Computed values

1. RbMn3CrO8 in R-3m: r2SCAN+rVV10 ρ 3.73 g/cm³, ΔE vs. competing phases 28 meV/atom, cohesive energy of the solid 5.08 eV per atom
2. LuPdGe₂ in Immm, orthorhombic: r2SCAN meta-GGA incompressibility 111 GPa
3. NaGaV2Cl6 in P312: r2SCAN+U calculated lowest direct bandgap 2.95 eV
4. CsNa₂Lu₃F₁₂ in P3, trigonal: DFT (PBE) ρ 6.39 g/cm³, ΔE vs. competing phases 108 meV/atom, cohesive energy of the solid 5.14 eV per atom